Within r2SCAN+SOC, neutral antisite W on the Mo sublattice in Nb2W3Mo2 [R-3m, rhombohedral] (28-atom supercell, referenced to the pure elements) is found to have a formation enthalpy of 0.12 eV.

Within PBEsol, a (1 1 0) slab of ordered Mg0.5Cd0.5S [Pmc21, orthorhombic] (thickness t = 14.1 Å) is found to have a γ_surf of 0.49 J/m2.

Within r²SCAN, DyTlSe2 [R-3m, rhombohedral] is found to have a net magnetic moment μ of 1.22 μB/atom.

Within r²SCAN, a (010) slab of CaAgGe2 (thickness: approx. 8 Å, indexing: ordered cell) is found to have a workfunction of 4.08 eV.

Within r²SCAN, RhZn15 [P312, trigonal] is found to have a density of states N(E) averaged over approximately EF ± 0.4 eV of 0.225 states/eV per atom.

Within HISS, a (11-20) slab of CaVGe3 [P63/mmc, hexagonal] (thickness t = 6.1 Å) (remark: doubtful: it includes the strain energy of another functional's geometry) is found to have a γ_surf of 1.43 J/m2.

A (100) film of Ba2Cu2O3 (about 13 Å thick (on the ordered crystal's own axes), with Pb for the outermost Ba) was studied in SG4, where its EA equals 3.41 eV.

Within HSE06, substitutional Pb on the Au site in Ca2AuAg [Fm-3m, cubic] (on 1 of 8 sublattice sites) (remark: doubtful) is found to have a substitution energy of 0.01 eV.

A (11-20) slab of Ti3MoC3N [R3m, rhombohedral] (thickness t = 7.6 Å) was studied in r2SCAN+SOC, where its density of states N(E) averaged over approximately EF ± 0.2 eV equals 0.372 states/eV per atom.

Substitutional Zn on the Ga site in L12 Fe3Ga (on 1 of 8 sublattice sites) was studied in BEEF-vdW, where its density of states N(E) averaged over approximately EF ± 0.4 eV equals 0.639 states/eV per atom, its spin polarization P close to the Fermi level equals -43.81 %, its total magnetization of the cell equals 56.58 μB and its largest atomic spin magnetic moment equals 2.426 μB.

A (1 1 0) slab of LaCoPdSb2 [P4/nmm, tetragonal] (thickness t = 6.8 Å) was studied in r2SCAN+rVV10, where its workfunction equals 4.08 eV.

Within HSEsol, 2H-Ag is found to have a density of states N(E) averaged over approximately EF ± 0.4 eV of 0.242 states/eV per atom.